First-principles data

DFT-PBEsol gives La2Te2S (P-3m1) (remark: without LO-TO splitting) a highest optical phonon frequency at Γ of 199 1/cm. DFT-PBEsol predicts that Al₂GaP₂As (P3m1) (remark: without LO-TO splitting) has a highest optical phonon frequency at Γ of 432 1/cm. PET-MAD-S 1.6 (machine-learned potential) predicts that Ti3CN2 (P-3m1) (remark: without LO-TO splitting) has a highest optical phonon frequency at Γ of 609 1/cm. DFT-PBEsol predicts that V₂TiCN₂ (P-6m2) (remark: without LO-TO splitting) has a highest optical phonon frequency at Γ of 700 1/cm. DFT-PBEsol predicts that NiCuRu (P3m1) (remark: without LO-TO splitting) has a highest optical phonon frequency at Γ of 276 1/cm. DFT-r2SCAN gives cubic ReO₃ (Pm-3m) (remark: without LO-TO splitting) a highest optical phonon frequency at Γ of 691 1/cm. PET-OMAD-S (machine-learned potential) gives PtZrSi (F-43m) (remark: without LO-TO splitting) a highest optical phonon frequency at Γ of 269 1/cm. DFT-r2SCAN predicts that Ta₂NbC₃ (P-3m1) (remark: without LO-TO splitting) has a highest optical phonon frequency at Γ of 664 1/cm.